Computed values

formula	system	functional	remark	pseudocubic short-axis length [Å]	intermediate pseudocubic lattice parameter [Å]	longest pseudocubic lattice constant [Å]
Ca/Ta co-substituted ZrO2 (monoclinic, P21/c) with cation fractions of 3.12% and 6.25%, respectively	relaxed lattice parameters and positions (zero stress), one Zr29Ta2CaO64 SQS, no configurational averaging	PBEsol	not checked against measurements	5.124	5.208	5.291
monoclinic (P21/c) ZrO2 with Ga on 3.12% of the cation sites and Ta on 3.12% of the cation sites	stress-free, one quasi-random Zr30GaTaO64 cell	LDA	not checked against measurements	5.073	5.161	5.239
HfO2 in the tetragonal P42/nmc structure with Al replacing 3.12% of the cations and F replacing 1.56% of the anions	relaxed lattice parameters and positions (zero stress), one Hf31AlO63F SQS, no configurational averaging	r2SCAN+rVV10	not checked against measurements; the tetragonal cell is distorted, and is tetragonal only on average; the atoms moved further after the cell was relaxed, which leaves some stress	5.043	5.043	5.181
charge-compensated Sr-doped tetragonal Hf0.5Zr0.5O2 (P42/nmc) with Sr on 6.25% of cation sites and vacancies on 3.12% of O sites	εxx = εyy = 0% referred to the polar phase's (001) plane, this phase's own lowest-energy orientation, one SQS realization, Hf15Zr15Sr2O62	r2SCAN+rVV10	not checked against measurements; the tetragonal cell is distorted, and is tetragonal only on average	5.046	5.105	5.275
Ce-doped m-HfO2 (P21/c), 6.25 cat% Ce	εxx = εyy = -2% referred to the polar phase's (001) plane, this phase's own lowest-energy orientation, one SQS realization, Hf30Ce2O64	r2SCAN	not checked against measurements	4.957	5.163	5.396
HfO2 with the monoclinic P21/c structure, Y acceptors on 12.5% of the cation sublattice, O-site vacancies (3.12%) providing charge compensation	εxx = εyy = +2% referred to the polar phase's (111) plane, this phase's own lowest-energy orientation, one SQS realization, Hf28Y4O62	LDA	not checked against measurements	4.951	5.076	5.278
charge-compensated Mg-doped tetragonal Hf0.5Zr0.5O2 (P42/nmc) with Mg on 3.12% of cation sites and vacancies on 1.56% of O sites	εxx = εyy = +1% referred to the polar phase's (111) plane, this phase's own lowest-energy orientation, one SQS realization, Zr16Hf15MgO63	LDA	not checked against measurements; the tetragonal cell is distorted, and is tetragonal only on average	5.026	5.040	5.123
polar orthorhombic (Pca21) ZrO2 with Sc on 6.25% of the cation sites and compensating vacancies on 1.56% of the O sites	clamped to the polar phase's (111) plane at -3% biaxial strain, in its own lowest orientation, one quasi-random Zr30Sc2O63 cell	LDA	not checked against measurements	4.969	4.999	5.134
HfO2 (Pbcn, SG 60) with barium at 3.12% of cation sites, charge neutrality being kept by oxygen vacancies at 1.56% of oxygen sites	εxx = εyy = -2% referred to the polar phase's (001) plane, this phase's own lowest-energy orientation, one SQS realization, Hf31BaO63	r2SCAN+rVV10	not checked against measurements	4.919	5.148	5.723
tetragonal (P42/nmc) HfO2 with La on 12.5% of the cation sites and F on 6.25% of the anion sites	stress-free, one quasi-random Hf28La4O60F4 cell	PBEsol	not checked against measurements; the tetragonal cell is distorted, and is tetragonal only on average	5.162	5.172	5.185
Hf0.5Zr0.5O2 with the monoclinic P21/c structure, Al acceptors on 6.25% of the cation sublattice, O-site vacancies (1.56%) providing charge compensation	εxx = εyy = -3% referred to the polar phase's (001) plane, this phase's own lowest-energy orientation, one SQS realization, Hf15Zr15Al2O63	PBEsol	not checked against measurements	4.864	5.073	5.390
HfO2 in the tetragonal P42/nmc structure with Gd replacing 6.25% of the cations and F replacing 3.12% of the anions	relaxed lattice parameters and positions (zero stress), one Hf30Gd2O62F2 SQS, no configurational averaging	r2SCAN+rVV10	not checked against measurements; the tetragonal cell is distorted, and is tetragonal only on average	5.082	5.093	5.193
tetragonal (P42/nmc) ZrO2 with Ba on 6.25% of the cation sites and compensating vacancies on 3.12% of the O sites	clamped to the polar phase's (001) plane at -2% biaxial strain, in its own lowest orientation, one quasi-random Zr30Ba2O62 cell	PBEsol	not checked against measurements; the tetragonal cell is distorted, and is tetragonal only on average	4.948	5.193	5.259
antipolar orthorhombic (Pbca) ZrO2 with Y on 6.25% of the cation sites and compensating vacancies on 1.56% of the O sites, with the dopants filling adjacent cation planes in turn, normal to the polar phase's c axis	no applied stress or strain, modeled with a Zr30Y2O63 cell	LDA	-	5.004	5.057	5.217
antipolar Pbca phase of HfO2 with Sc and Ta substituted on 3.12% and 3.12% of the cation sites, respectively	relaxed lattice parameters and positions (zero stress), one Hf30ScTaO64 SQS, no configurational averaging	LDA	not checked against measurements	4.943	4.997	5.172
Ti-doped m-Hf0.5Zr0.5O2 (P21/c), 6.25 cat% Ti	εxx = εyy = -2% referred to the polar phase's (111) plane, this phase's own lowest-energy orientation, one SQS realization, Hf15Zr15Ti2O64	r2SCAN	not checked against measurements; the monoclinic phase is strongly distorted	5.042	5.153	5.364